We ran PBEsol + spin-orbit coupling on TaW [No. 65] and found that its root mean square Fermi speed is 0.69 ×10⁶ m/s, its coupling weighted logarithmic mean phonon energy is 16 meV, its coupling weighted root mean square phonon energy is 18 meV, its lambda times mean square phonon energy is 120 meV², its phonon energy below which half of lambda lies is 17 meV and its highest phonon energy is 26 meV.
When YPd2Al [No. 194] is calculated with DFT (r2SCAN), the root mean square Fermi speed is 0.57 ×10⁶ m/s, the coupling weighted logarithmic mean phonon energy is 15 meV, the coupling weighted root mean square phonon energy is 18 meV, the lambda times mean square phonon energy is 130 meV², the phonon energy below which half of lambda lies is 16 meV and the highest phonon energy is 36 meV.
When TmCuAl [No. 189] is calculated with DFT (r2SCAN), the root mean square Fermi speed is 0.47 ×10⁶ m/s, the coupling weighted logarithmic mean phonon energy is 14 meV, the coupling weighted root mean square phonon energy is 19 meV, the lambda times mean square phonon energy is 140 meV², the phonon energy below which half of lambda lies is 12 meV and the highest phonon energy is 40 meV.
We ran DFT (r2SCAN) on MAX-phase Ti2GeC and found that its root mean square Fermi speed is 0.51 ×10⁶ m/s, its coupling weighted logarithmic mean phonon energy is 25 meV, its coupling weighted root mean square phonon energy is 36 meV, its lambda times mean square phonon energy is 470 meV², its phonon energy below which half of lambda lies is 28 meV and its highest phonon energy is 82 meV.
When Hf2ZrN2 [No. 166] is calculated with DFT (r2SCAN), the root mean square Fermi speed is 0.50 ×10⁶ m/s, the coupling weighted logarithmic mean phonon energy is 26 meV, the coupling weighted root mean square phonon energy is 38 meV, the lambda times mean square phonon energy is 490 meV², the phonon energy below which half of lambda lies is 22 meV and the highest phonon energy is 65 meV.
When SrZn2 [No. 74] is calculated with DFT (r2SCAN), the root mean square Fermi speed is 0.50 ×10⁶ m/s, the coupling weighted logarithmic mean phonon energy is 9.1 meV, the coupling weighted root mean square phonon energy is 11 meV, the lambda times mean square phonon energy is 62 meV², the phonon energy below which half of lambda lies is 9.6 meV and the highest phonon energy is 20 meV.
We ran PBEsol + spin-orbit coupling on Y2Au [No. 62] and found that its root mean square Fermi speed is 0.23 ×10⁶ m/s, its coupling weighted logarithmic mean phonon energy is 10 meV, its coupling weighted root mean square phonon energy is 13 meV, its lambda times mean square phonon energy is 72 meV², its phonon energy below which half of lambda lies is 11 meV and its highest phonon energy is 22 meV.
We ran DFT (r2SCAN) on CrB-type ZrAl [No. 63] and found that its root mean square Fermi speed is 0.51 ×10⁶ m/s, its coupling weighted logarithmic mean phonon energy is 17 meV, its coupling weighted root mean square phonon energy is 21 meV, its lambda times mean square phonon energy is 190 meV², its phonon energy below which half of lambda lies is 16 meV and its highest phonon energy is 49 meV.
When Zr10Ge6C [P-31m] is calculated with DFT (r2SCAN), the root mean square Fermi speed is 0.30 ×10⁶ m/s, the coupling weighted logarithmic mean phonon energy is 17 meV, the coupling weighted root mean square phonon energy is 20 meV, the lambda times mean square phonon energy is 150 meV², the phonon energy below which half of lambda lies is 16 meV and the highest phonon energy is 60 meV.
We ran DFT (r2SCAN) on TiAl3 [P63/mmc] and found that its root mean square Fermi speed is 0.48 ×10⁶ m/s, its coupling weighted logarithmic mean phonon energy is 26 meV, its coupling weighted root mean square phonon energy is 29 meV, its lambda times mean square phonon energy is 360 meV², its phonon energy below which half of lambda lies is 26 meV and its highest phonon energy is 46 meV.
We ran DFT (r2SCAN) on Y3Zn11 [No. 71] and found that its root mean square Fermi speed is 0.54 ×10⁶ m/s, its coupling weighted logarithmic mean phonon energy is 12 meV, its coupling weighted root mean square phonon energy is 15 meV, its lambda times mean square phonon energy is 96 meV², its phonon energy below which half of lambda lies is 12 meV and its highest phonon energy is 30 meV.
We ran DFT (r2SCAN) on SrPtGe3 [I4mm] and found that its root mean square Fermi speed is 0.79 ×10⁶ m/s, its coupling weighted logarithmic mean phonon energy is 14 meV, its coupling weighted root mean square phonon energy is 17 meV, its lambda times mean square phonon energy is 120 meV², its phonon energy below which half of lambda lies is 14 meV and its highest phonon energy is 30 meV.
When LaSn2 [Cmmm] is calculated with DFT (r2SCAN), the root mean square Fermi speed is 0.64 ×10⁶ m/s, the coupling weighted logarithmic mean phonon energy is 8.4 meV, the coupling weighted root mean square phonon energy is 10 meV, the lambda times mean square phonon energy is 58 meV², the phonon energy below which half of lambda lies is 8.7 meV and the highest phonon energy is 20 meV.
When Zr6CuBi2 [P-62m] is calculated with PBEsol + spin-orbit coupling, the root mean square Fermi speed is 0.26 ×10⁶ m/s, the coupling weighted logarithmic mean phonon energy is 15 meV, the coupling weighted root mean square phonon energy is 17 meV, the lambda times mean square phonon energy is 110 meV², the phonon energy below which half of lambda lies is 16 meV and the highest phonon energy is 32 meV.
We ran DFT (r2SCAN) on fcc Ag and found that its root mean square Fermi speed is 1.49 ×10⁶ m/s, its coupling weighted logarithmic mean phonon energy is 12 meV, its coupling weighted root mean square phonon energy is 14 meV, its lambda times mean square phonon energy is 26 meV², its phonon energy below which half of lambda lies is 13 meV and its highest phonon energy is 21 meV.
When Pt2RhSn [P4/mmm] is calculated with PBEsol + spin-orbit coupling, the root mean square Fermi speed is 0.30 ×10⁶ m/s, the coupling weighted logarithmic mean phonon energy is 13 meV, the coupling weighted root mean square phonon energy is 14 meV, the lambda times mean square phonon energy is 78 meV², the phonon energy below which half of lambda lies is 13 meV and the highest phonon energy is 26 meV.
When SmZn5 [No. 191] is calculated with DFT (r2SCAN), the root mean square Fermi speed is 0.71 ×10⁶ m/s, the coupling weighted logarithmic mean phonon energy is 11 meV, the coupling weighted root mean square phonon energy is 13 meV, the lambda times mean square phonon energy is 83 meV², the phonon energy below which half of lambda lies is 11 meV and the highest phonon energy is 32 meV.
We ran PBEsol + spin-orbit coupling on famatinite Cu3SbS4 and found that its root mean square Fermi speed is 0.32 ×10⁶ m/s, its states of both spins at Fermi level is 0.24 per eV per atom, its electron phonon coupling lambda is 0.25, its transport electron phonon coupling is 0.26, its phonon energy below which half of the transport coupling lies is 12 meV and its phonon energy below which half of the resistivity at 77 K lies is 9.8 meV.
We ran PBEsol + spin-orbit coupling on CrB-type ThCo and found that its root mean square Fermi speed is 0.52 ×10⁶ m/s, its coupling weighted logarithmic mean phonon energy is 10 meV, its coupling weighted root mean square phonon energy is 13 meV, its lambda times mean square phonon energy is 66 meV², its phonon energy below which half of lambda lies is 11 meV and its highest phonon energy is 23 meV.
We ran DFT (r2SCAN) on SrRh6SiAs3 [No. 187] and found that its root mean square Fermi speed is 0.38 ×10⁶ m/s, its coupling weighted logarithmic mean phonon energy is 18 meV, its coupling weighted root mean square phonon energy is 20 meV, its lambda times mean square phonon energy is 150 meV², its phonon energy below which half of lambda lies is 19 meV and its highest phonon energy is 46 meV.
When half-Heusler CaAuBi is calculated with PBEsol + spin-orbit coupling, the root mean square Fermi speed is 0.62 ×10⁶ m/s, the states of both spins at Fermi level is 0.10 per eV per atom, the electron phonon coupling lambda is 0.08, the transport electron phonon coupling is 0.08, the phonon energy below which half of the transport coupling lies is 11 meV and the phonon energy below which half of the resistivity at 77 K lies is 9.9 meV.
We ran DFT (r2SCAN) on HoPdSn [No. 62] and found that its root mean square Fermi speed is 0.55 ×10⁶ m/s, its coupling weighted logarithmic mean phonon energy is 9.3 meV, its coupling weighted root mean square phonon energy is 11 meV, its lambda times mean square phonon energy is 54 meV², its phonon energy below which half of lambda lies is 9.3 meV and its highest phonon energy is 25 meV.
We ran DFT (r2SCAN) on BiPtSe [No. 198] and found that its root mean square Fermi speed is 0.46 ×10⁶ m/s, its coupling weighted logarithmic mean phonon energy is 11 meV, its coupling weighted root mean square phonon energy is 14 meV, its lambda times mean square phonon energy is 87 meV², its phonon energy below which half of lambda lies is 12 meV and its highest phonon energy is 21 meV.
When Zr3SiC [No. 63] is calculated with DFT (r2SCAN), the root mean square Fermi speed is 0.43 ×10⁶ m/s, the coupling weighted logarithmic mean phonon energy is 24 meV, the coupling weighted root mean square phonon energy is 31 meV, the lambda times mean square phonon energy is 370 meV², the phonon energy below which half of lambda lies is 22 meV and the highest phonon energy is 74 meV.